Calculated properties

Calculations on orthorhombic perovskite ErAlO3 with full matrix elements in PBEsol, on HSE06's bands yield a mobility of electrons from a full-matrix-element calculation of 11 cm² V⁻¹ s⁻¹. With full matrix elements in PBEsol, on HSE06's bands, we obtain for Cd2 K3 O6 Sb1 (space group C2/m, #12) a mobility of electrons from a full-matrix-element calculation of 98 cm² V⁻¹ s⁻¹. Calculations on Be1 Cd3 S4 (space group I-42m, #121) with full matrix elements in PBEsol, on HSE06's bands yield a mobility of electrons from a full-matrix-element calculation of 320 cm² V⁻¹ s⁻¹. Calculations on Dy1 K3 O6 Sb2 (space group P-3m1, #164) with full matrix elements in PBEsol, on HSE06's bands yield a mobility of electrons from a full-matrix-element calculation of 20 cm² V⁻¹ s⁻¹. Calculations on Cd1 P4 Si2 Zn1 (space group I-4, #82) with full matrix elements in PBEsol, on HSE06's bands yield a mobility of electrons from a full-matrix-element calculation of 480 cm² V⁻¹ s⁻¹. Calculations on Ba2PCl (space group R-3m) with full matrix elements in PBEsol, on HSE06's bands yield a mobility of electrons from a full-matrix-element calculation of 33 cm² V⁻¹ s⁻¹. With full matrix elements in PBEsol, on HSE06's bands, we obtain for Mg1 S2 Zn1 (space group P-4m2, #115) a mobility of electrons from a full-matrix-element calculation of 300 cm² V⁻¹ s⁻¹. Calculations on Al2 S3 (space group R-3c, #167) with full matrix elements in PBEsol, on HSE06's bands yield a mobility of electrons from a full-matrix-element calculation of 140 cm² V⁻¹ s⁻¹. With full matrix elements in PBEsol, on HSE06's bands, we obtain for Cu2 Mg1 Si1 Te4 (space group I-42m, #121) a mobility of electrons from a full-matrix-element calculation of 310 cm² V⁻¹ s⁻¹. Calculations on Al2 Ca3 P4 (space group C2/c, #15) with full matrix elements in PBEsol, on HSE06's bands yield a mobility of electrons from a full-matrix-element calculation of 36 cm² V⁻¹ s⁻¹ and a hole mobility μh (full matrix elements) of 99 cm² V⁻¹ s⁻¹. Calculations on Be1 Cd1 S2 (space group I-42d, #122) (carriers: electrons) with full matrix elements in PBEsol, on HSE06's bands yield a mobility of electrons from a full-matrix-element calculation of 230 cm² V⁻¹ s⁻¹. Calculations on CuMg2AlSe4 (space group I-42m) with full matrix elements in PBEsol, on HSE06's bands yield a mobility of electrons from a full-matrix-element calculation of 540 cm² V⁻¹ s⁻¹.